First-principles data

Compound	Functional	Remark	p-type Schottky barrier [eV]
crystalline Zr3Hf on amorphous HfO2 with 2 O/nm² between them	r²SCAN with HSE06 band edges	a learned potential made the glass; doubtful	4.431